DFT results

Crystal	Space group	Functional	Result
Y₄SnGeN₂	P6̄m2, no. 187	r2SCAN	mean Bader charge (Y) 1.69 e; mean Bader charge (Sn) -1.25 e; mean Bader charge (Ge) -1.42 e; mean Bader charge (N) -2.04 e
PbHg2TeO6	R-3	r2SCAN	electrons per atom (filled shells, Pb 6s) 1.9; band centre from the valence band top (filled shells, Pb 6s) -5.39 eV; electrons per atom (filled shells, Pb 6p) 0.9; band centre from the valence band top (filled shells, Pb 6p) -4.09 eV; electrons per atom (filled shells, Hg 5d) 9.9; band centre from the valence band top (filled shells, Hg 5d) -5.58 eV